Calculated properties

According to PBE, MgCdZnS3 [P3m1] has a hole conductivity effective mass (directional harmonic mean) of 0.523 m_0, a VRH shear modulus G of 21.39 GPa, an E_Hill of 57.18 GPa, a second-order elastic constant C11 of 91.44 GPa and a second-order elastic constant C12 of 42.41 GPa.
According to PBEsol, Hf2N2O [C2/c] has a hole conductivity effective mass (directional harmonic mean) of 0.676 m_0.
At the LDA level, SnGe3Se4 [#6] (+3% biaxial strain in the (001) plane, other dimensions held) shows a hole conductivity effective mass (directional harmonic mean) of 0.595 m_0, a strain energy per atom of 14.06 meV per atom and a mean in-plane normal stress in the tension-positive convention of 3.030 GPa.
At the rev-vdW-DF2 level, h-BN [P63/mmc] (+2% uniaxial strain along [1-100], other dimensions held) (remark: doubtful) shows a hole conductivity effective mass (directional harmonic mean) of 0.959 m_0.